At the MACE-MPA-0 (machine-learned potential) level, NaLiTa2O6 in R3 (remark: without LO-TO splitting) shows a highest optical phonon frequency at Γ of 917 1/cm.